Computed values

Task: estimate the r²SCAN result for La2FeWN5 (No. 123).
Answer: net spin moment 0.00 μB per atom

Q: What does r2SCAN+U give for MnCr2O5 (No. 9)?
A: The net spin moment is 0.00 μB per atom.

Q: What does GGA-PBE give for Ti3SnN (No. 221)?
A: The net spin moment is 0.38 μB per atom.

Task: estimate the GGA-PBE result for BaF2 (P4/nmm).
Answer: net spin moment 0.00 μB per atom